First-principles data

At the TM level, WVSSe3 in P3m1 shows an electronic density of states near the Fermi level (within about 0.2 eV) of 0.536 states/eV per atom.